Simulation summary

Formula  Space group  System  Functional  Remark  Formation energy [eV per atom]  measured
orthorhombic SnTiBa₂O₆  #25  -  MACE-MPA-0 (machine-learned potential)  -  -2.77  -
hexagonal Si₃Sb₄  #176  -  PBE  -  0.38  -
orthorhombic SnAuAg₂  #25  -  PBE  doubtful: it includes the strain energy of another functional's geometry  -0.04  -
tetragonal ZnCa₄O₅  #139  -  r2SCAN  doubtful: it includes the strain energy of another functional's geometry  -2.86  -
tetragonal TiZrHf₂S₈  #82  -  PBEsol  -  -1.33  -
orthorhombic FeSnH₂  #65  -  PBEsol  -  0.47  -
trigonal Mo₅PbGe₆  #156  -  MACE-MPA-0 (machine-learned potential)  -  0.32  -
trigonal CrAgCs₂Cl₆  #164  -  LDA  -  -1.61  -
GeSnI₄  -  2D slab  SCAN  doubtful: it includes the strain energy of another functional's geometry  -0.55  -
rutile NbO2  P42/mnm  -  PBE  -  -2.55  formation enthalpy -797 kJ/mol (rutile type)
rhombohedral Sn₅Se₂Te₃  #166  -  PET-MAD-S 1.6 (machine-learned potential)  -  -0.33  -
orthorhombic Ni₅MnFe₂  #47  -  SevenNet-0 (machine-learned potential)  -  0.01  -
hexagonal SnY₂CuS₆  #187  -  PBE  -  -1.05  -
tetragonal Cu₄LiPSb₂  #123  -  PBEsol  -  -0.01  -
trigonal Ge₃SSe₂  #164  -  SCAN  doubtful: it includes the strain energy of another functional's geometry  -0.17  -
NaAgB2Te4  I422  -  PBEsol  -  0.10  -